Simulation summary

HISS gives interstitial H near the interface of Si3N4 on the polar faces of GaN (5.4 Å into the GaN from interface 2, the N face, (000-1), of GaN against Si3N4, bonded to 1 Ga + 1 N at charge +1, bonded to 3 Ga at charge -1) (remark: one site in one model; the same calculation in HSE06 missed its lab check) a transition level above valence band of GaN (+1/-1) of 3.23 eV.